RPBE ΔSCF on r2SCAN+rVV10 geometries run on clean (110) surface of RuAl, surface Ru atom (bonded to 6 Al and 4 Ru, and to O of the adsorbate; level with the adsorbate-free surface's top heavy atom; one of 4 alike) beside reacted O3 (split into 3 × O (on Al and Ru)), coverage 1.00 per nm² (remark: its lab check passed, but had no case like this; other products may be lower) finished: core-level Ru 3d5/2 binding-energy shift (relative to the substrate's own line) = 0.31 eV